Simulation summary

[DFT-r2SCAN] Be4PaN4 [No. 141]: theoretical band gap Eg = 0.00 eV
[DFT-r2SCAN] rock-salt CaS [No. 225]: crystallographic density Dx = 2.60 g cm⁻³, E_compound − E_competing phases = -399 meV atom⁻¹, cohesive energy = 4.98 eV/atom [expt.: density 2.58 g/cm³ (oldhamite, 298 K), cohesive energy 224.1 kcal/mol (experimental atomization energy per formula unit)]
[DFT-r2SCAN] Sc4Zr2C5 [C2/m]: shear modulus μ = 101 GPa, Young's modulus (Y) = 242 GPa
[DFT-HSE06] (NH4)2Cd(NH3)2(C2O4)Cl2 [No. 2]: theoretical band gap Eg = 5.03 eV